DFT results

- V2O3 (space group C2/m), (100) surface, 14.9 Å film: r2SCAN work function Φ 4.90 eV [observed: V2O3 (R-3c): work function = 4.9 eV (photoemission spectroscopy)]
- YAu2 (001) (space group I4/mmm), 8.9 Å film: vdW-DF3-opt2 work function Φ 4.96 eV